Calculated properties

YBi2 [Cmce], +3.6% shear strain between [001] and [100]; PBE; average nearest-neighbor distance ⟨d_NN⟩ 3.186 Å; min. Y–1NN distance 3.232 Å; longest Y–X distance (X = first-shell neighbor) 3.506 Å